DFT (PBEsol) predicts that a single Co adatom on one layer of pseudomorphic Ni on Cu(100) (remark: the added element's arrangement is assumed) has a shortest interatomic distance to Ni at the top of the lowest hopping barrier of 2.12 angstrom, a transition-state height above the clean surface's topmost atom, for the lowest-barrier hop of 1.44 angstrom, a Bader charge at the transition state for the most favourable hop of 0.19 e and an adatom local spin magnetic moment, magnitude, by Hirshfeld analysis at the saddle of the minimum-barrier hop of 2.16 μ_B.

rev-vdW-DF2//r²SCAN+rVV10 predicts that Si(OEt)4 adsorbed on Si0.5Ge0.5(100)-(2×1), with one Cl on each dimer atom (coverage 0.82 per nm², intact) (remark: not checked against measurements; one random arrangement of the alloy) has an E$_{slab}$+ads − E$_{slab}$ − E$_{ads}$,free of -0.56 eV.

LAK on r²SCAN geometries gives an O atom (bonded to 3 In; 3.82 Å from the defect) at interstitial H (charge -1; as H on metal; nearest metals Ga at 1.6 Å, Zn at 2.4 Å, In at 2.7 Å, In at 3.3 Å and In at 3.3 Å) in amorphous In-Ga-Zn oxide (In:Ga:Zn = 2:1:1) (remark: such values missed their lab check; a learned potential made the glass; usually not the lowest form at this charge) a ¹⁷O C_Q of 4.09 MHz.

transition-state theory on optB88-vdW//r²SCAN+rVV10 gives the reaction C2H5S* → C2H5* + S* at a full inhibitor layer of ethanethiol (bound by EtSH → C2H5S* + ½ H2; 6.3 per nm²) on clean Ru(0001) surface (surface cell area 1.57 nm²) (remark: r2SCAN+rVV10 missed its lab check on layers' densities and losses; its electronic state is in doubt; the loss may only thin the layer; the product can fall back, so it assumes a further step that takes 1 s; the products may lie far above their lowest places) a log10 of the site-normalized net reaction rate in s⁻¹ at 150 °C, with competing channels neglected of -0.3, a log10 of the site-normalized net reaction rate in s⁻¹ at 250 °C, with competing channels neglected of -0.2, a log10 of the site-normalized net reaction rate in s⁻¹ at 350 °C, with competing channels neglected of -0.2 and a log10 of the site-normalized net reaction rate in s⁻¹ at 450 °C, with competing channels neglected of -0.1.

PBE0-D3(BJ)/SMD//B3LYP-D4 gives the splitting of the Si–N linkage of Si(NHSiH$_{3}$)(OSiH$_{3}$)(OH)-NHSiH$_{3}$ (a molecular model of silicon oxynitride) by the OH⁻ anion in aqueous media (associative attack at 1 molar etchant, with 3 more water molecules included explicitly) (remark: this method missed its lab check; ωB97M-V's Si-N barriers are far below those from measured etch rates) an activation free energy at 25 °C (largest rise from the reactants or any earlier minimum) of 45.7 kJ mol⁻¹ and a log10(k$_{Eyring}$/s⁻¹) per bond at 25 °C with 1 mol/L etchant of 4.8.

ωB97M-V//ωB97X-D3(BJ) predicts that the gas-phase ion-pair formation e⁻ + AlMe(NMe2)2 → AlMe(NMe2)⁺ + NMe2⁻ + e⁻ (remark: not checked against measurements) has a 0 K thermochemical limit for the reaction of 9.65 eV.

r²SCAN+rVV10 on r²SCAN geometries predicts that Al interstitial in hydrogenated amorphous silicon nitride (a-SiN:H, 20 at.% H) (charge state q = +3, electron chemical potential at midgap, average over the cells' most stable sites) (remark: not checked against measurements; the glass is a bond-switching model; the guest binds to a flaw of the glass in some cells) has a dissolution energy relative to bulk Al of 2.46 eV and an insertion energy relative to an isolated Al atom of -1.28 eV.

r2SCAN meta-GGA predicts that an O monovacancy neighboring an O monovacancy in sapphire (alumina) (net charge 0 e) (remark: such values missed their lab check, which had only other elements) has an initial-state Al 2p core-level binding-energy shift relative to the perfect crystal, averaged over 2 atoms 1.3 Å from the defect center of -0.16 eV, an initial-state Al 2p core-level binding-energy shift relative to the perfect crystal, averaged over 2 atoms 2.8 Å from the defect center of -0.02 eV and an initial-state Al 2p core-level binding-energy shift relative to the perfect crystal, averaged over 2 atoms 3.0 Å from the defect center of 0.05 eV.

r²SCAN+rVV10 gives the polar Pca2₁ phase of ZrO$_{2}$ with 3.12 cat.% Sr and compensating vacancies on 1.56% of O sites ((111) thin film under +1% epitaxial strain, equal biaxial, one Zr$_{31}$SrO$_{63}$ SQS supercell, single-domain, Cartesian 1 along the longest lattice vector of the polar cell, 3 along +P with fluorite as the zero of polarization) (remark: not checked against measurements) an e33 piezoelectric coefficient of -1.46 C m⁻², an e31 piezoelectric coefficient of -1.75 C m⁻², an e32 piezoelectric coefficient of -1.98 C m⁻², an e15 piezoelectric coefficient of -0.31 C m⁻² and an e24 piezoelectric coefficient of 0.65 C m⁻².

r2SCAN meta-GGA predicts that an O atom (bonded to 2 In and 2 Zn; 3.99 Å from the defect) at interstitial H (charge -1; as H on metal; nearest metals In at 2.0 Å, In at 2.0 Å, Zn at 2.8 Å, In at 2.9 Å and In at 3.8 Å) in a-InZnO (In:Zn = 1:1) (remark: not checked against measurements; a learned potential made the glass; usually not the lowest form at this charge; without the cell's charged background, about 0.2 eV higher per unit of positive charge; with the core hole its sign may differ) has an initial-state O 1s binding energy relative to the average for oxygen in the defect-free film of 0.12 eV and an O 1s BE shift (initial state only, same atom, defective minus pristine) of -0.12 eV.

CCSD(T)//ωB97X-D3(BJ) gives the gas-phase dissociative ionization e⁻ + SeHI → SeI + H⁺ + 2 e⁻ (remark: not checked against measurements) a 0 K thermochemical limit for the reaction of 16.54 eV.

HSE06 on r²SCAN geometries gives an O atom (bonded to 1 In and 2 Ga; 4.00 Å from the defect) at interstitial H (charge +1; as a hydroxyl; nearest metals Zn at 2.5 Å, Ga at 2.5 Å, Zn at 2.5 Å, Ga at 2.7 Å and Zn at 3.0 Å) in low-density amorphous InGaZnO$_{4}$ (5.53 g/cm³) (remark: such values missed their lab check; a learned potential made the glass) a ¹⁷O C_Q of 5.14 MHz.

r²SCAN ΔSCF on r²SCAN+rVV10 geometries gives an O atom (bonded to H and O, and to Mo of the surface; donating an H bond to O) of intact adsorbed H2O2 on p(2×1)-O/Mo(110) (0.5 ML, threefold hollow) (surface coverage 0.89 nm⁻²) (remark: at best metastable, as a reacted form is lower) an O 1s BE (vs. E$_{F}$, one-point calibration to experiment) of 533.14 eV.

HSE06 on r²SCAN+rVV10 geometries gives Pca2_1 ZrO$_{2}$:(Y,Ge) with 6.25% Y and 3.12% Ge on the cation sublattice and 1.56% charge-compensating V_O on the O sublattice (σ = 0, Zr$_{29}$Y$_{2}$GeO$_{63}$ SQS (one configuration), homogeneous P reversal through Pbcm, O anions traversing the metal planes) (remark: not checked against measurements) an energy barrier for polarization reversal of 157.1 meV per formula unit.

r²SCAN ΔSCF predicts that an O atom (neighbours Ga at 1.93 Å (which has 4 O), Ga at 1.97 Å (5 O), Zn at 2.04 Å (5 O), Zn at 2.04 Å (4 O); 2.94 Å from the defect) at an O vacancy holding one H (charge +1; as H on metal; the missing O was bonded to 2 Ga and 2 Zn; nearest metals Zn at 1.8 Å, Zn at 2.0 Å, Ga at 2.5 Å, Zn at 3.0 Å and Ga at 3.0 Å) in a-GaZnO (Ga:Zn = 1:1) (remark: not checked against measurements; a learned potential made the glass; without the cell's charged background, about 0.2 eV higher per unit of positive charge) has an E$_{B}$(O 1s) − ⟨E$_{B}$(O 1s, defect-free film)⟩ of 0.32 eV.

r²SCAN+rVV10//rev-vdW-DF2 gives the MoO(NH)(OH)Cl$_{2}$ adsorbate on the mixed molybdenum/nitrogen termination of beta-Mo$_{2}$N(001) (remark: the same calculation in rev-vdW-DF2 missed its lab check) a formation energy with Mo(s), HCl(g), NH$_{3}$(g), H$_{2}$O(g) and H$_{2}$(g) as reference species of -6.36 eV.

HSE06 (relaxed in HSE06) predicts that Cl on O's site in amorphous In-Ga-Zn oxide (In:Ga:Zn = 2:1:2) (at an O site originally bonded to Ga at 1.94 Å, Zn at 1.98 Å, Zn at 1.99 Å, In at 2.22 Å, Fermi level at the conduction band minimum, against ½Cl2 and ½O2) (remark: a learned potential made the glass; not checked against measurements; one site in one model; includes a lasting rearrangement of the glass) has a formation energy in charge state -1 of 3.69 eV.

harmonic transition-state theory on rev-vdW-DF2 gives the splitting of surface-bound N$_{2}$H$_{4}$ into 2 surface-bound NH$_{2}$ fragments on iridium(111) with a pre-existing fluorine coverage of 13.6 atoms per nm² (supercell area of 1.03 nm²) (remark: this method missed its lab check on clean surfaces' barriers; any barrier to entering the layer is left out; no saddle, and the path may rise further) a log10 of the reactive uptake coefficient at 300 °C, excluding site blocking by the layer of 0.0.

ωB97M-V//ωB97X-D3(BJ) gives gaseous GaFI (name: fluoroiodogallium) (remark: not checked against measurements) a vertical ionisation energy (VIE) of 9.05 eV, an adiabatic ionisation energy of 8.13 eV and an AEA of 3.12 eV.

DFT (PBEsol) gives Fe (iron) (#229) (under uniaxial tension along [111], all other stress components relaxed) (remark: this method missed its lab check; functionals differ widely for this metal; in PBEsol an instability sets in before the peak) an ideal tensile strength (first maximum of the true stress) of 32.8 GPa and a σ$_{ideal}$/E of 0.098.

RPBE//rev-vdW-DF2 predicts that the reaction Sc(MeCp)* → Sc* + (MeCp)* on Al/Sc-terminated Al3Sc(111) (remark: a much lower path may exist; DFT didn't follow the whole path) has an activation barrier relative to the adsorbed reactant of 2.39 eV.

r²SCAN+rVV10 gives wurtzite AlN with 33.3% Sb on the cation sublattice (stress-free, Al$_{32}$Sb$_{16}$N$_{48}$ SQS supercell, one configuration, monodomain) (remark: the gap is narrow, which makes responses unsure) a clamped-ion elastic constant C33 of 366 GPa.

PBEsol ΔSCF on HSE06 geometries gives an O atom (bonded to 1 H at 0.97 Å and 3 Al at 1.91 to 1.98 Å; bonded to the added H; 1.8 Å into the amorphous Al2O3 from the interface) at interstitial H (charge +1; 1.1 Å into the amorphous Al2O3 from the interface) in a stack of amorphous Al$_{2}$O$_{3}$/amorphous InGaZn$_{4}$O$_{7}$ heterostructure (remark: atoms' shifts narrowly missed their lab check; one small model of the interface; includes this model's interface dipole) an O 1s core-level shift with respect to the mean binding energy in the interior of a-InGaZn$_{4}$O$_{7}$ without the defect of 2.46 eV, an initial-state O 1s CLS vs. the mean line of the defect-free a-InGaZn$_{4}$O$_{7}$ interior of 0.74 eV and a core-hole relaxation contribution to the O 1s chemical shift vs. the defect-free a-InGaZn$_{4}$O$_{7}$ interior average of 1.72 eV.

r2SCAN meta-GGA predicts that a Zn atom (bonded to 3 O at 1.89 to 1.94 Å) in a-InZnO (In:Zn = 1:3) (pristine structure from quench run 2) (remark: such values missed their lab check; a learned potential made the glass) has a ⁶⁷Zn quadrupole coupling C_Q (eQV_zz/h) of 45.8 MHz and an EFG asymmetry parameter η of 0.45.

transition-state theory on ωB97M(2)//PBE0-D3(BJ) with Lindemann falloff gives the gas-phase reaction AlH2(CH3) → AlH(CH2) + H2 (remark: the same calculation in ωB97M-V missed its lab check on main-group rates) a log10(k$_{uni}$/s⁻¹) at 300 °C, 100 Pa N$_{2}$ buffer gas of -14.6.

DFT-LDA gives the polar Pca2₁ phase of Hf$_{0.5}$Zr$_{0.5}$O$_{2}$ with 18.8 cat.% La and compensating vacancies on 4.69% of O sites (zero external stress, one Hf$_{13}$Zr$_{13}$La$_{6}$O$_{61}$ SQS supercell, one domain, index 1 for the long axis and 3 for the polar axis, pointing along P relative to fluorite) (remark: not checked against measurements; functionals disagree widely) a d$_{33}$ of -1.0 pm/V and a substrate-clamped piezoelectric response d33,f along c of -0.99 pm/V.

rev-vdW-DF2 predicts that Ti/Ti$_{5}$Si$_{3}$(0001) adlayer system with atomic Ti on the mixed Si/Ti termination (supercell area of 1.44 nm²) (remark: lies above a mixture of thinner and denser layers in rev-vdW-DF2; the program warned about an electronic state) has a WF at 12.5 per nm² of 3.84 eV.

r2SCAN meta-GGA gives an O vacancy holding one H (charge 0; as H on metal; the missing O was bonded to 2 Ga and 1 Zn; nearest metals Zn at 1.8 Å, Ga at 1.8 Å, Ga at 2.4 Å, Ga at 3.0 Å and Ga at 3.3 Å) in a-GaZnO (Ga:Zn = 2:1) (remark: not checked against measurements; a learned potential made the glass; this form is never the stable one in HSE06) an overall ESR hyperfine broadening from In, Ga and H nuclei (standard deviation σ) of 67.6 mT, a standard deviation σ of the entire In, Ga and H hyperfine pattern in ESR after removing the nucleus with the largest contribution of 3.3 mT and a spin participation number divided by the number of atoms in the cell (N ≈ 170) of 0.041.

r2SCAN meta-GGA predicts that an In atom (bonded to 6 O; 3.53 Å from the defect) at an O vacancy (charge +2; the missing O was bonded to 3 In; nearest metals In at 1.9 Å, In at 2.2 Å, In at 2.6 Å, In at 3.5 Å and In at 3.7 Å) in amorphous 10:1:1 indium-gallium-zinc oxide (remark: such values missed their lab check, which had only other elements; a learned potential made the glass; the structure isn't a minimum in HSE06; includes a lasting rearrangement of the glass) has a C_Q (e²qQ/h) of ¹¹⁵In of -206 MHz and an EFG asymmetry parameter η of 0.69.

optB88-vdW//rev-vdW-DF2 gives the splitting of surface-bound N$_{2}$H$_{4}$ into 2 surface-bound NH$_{2}$ fragments on rhodium(111) with a pre-existing chlorine coverage of 6.0 atoms per nm² (supercell area of 1.01 nm²) (remark: not checked against measurements) a reaction energy at infinite separation of the adsorbed species of -0.60 eV.

ωB97X-D3(BJ) gives gaseous Ga(OH2)⁺ (singlet, cation of: aquagallium) a zero point energy (ZPE) of 0.639 eV.

rev-vdW-DF2 predicts that Rh(CH3C(O)CHC(CH2)O) adsorbed on Si-terminated MnP-type RhSi(011) (axes b < a < c) has a d$_{min}$(Rh–Si), adsorbate Rh to surface Si of 2.26 angstrom, a shortest adsorbate-surface Rh-Rh bond length of 2.69 angstrom, a d$_{min}$(C–Si), adsorbate C to surface Si of 1.99 angstrom, a d$_{min}$(O–Si), adsorbate O to surface Si of 1.71 angstrom, a largest C-C bond length inside the adsorbate of 1.49 angstrom and a d(Rh–O) in the adsorbate of 2.11 angstrom.